r2SCANh predicts that CrSn7O16 in C2 (remark: the magnetic order is undecided) has a net moment of 0.08 μB per atom.

r2SCAN meta-GGA predicts that Zr15N16 in P-1 has a net moment of 0.00 μB per atom.

r2SCAN meta-GGA gives MgB2C2 in Cmce a net moment of 0.00 μB per atom.

r2SCAN+rVV10 predicts that KFeAs2O7 in #2 has a net moment of 0.00 μB per atom.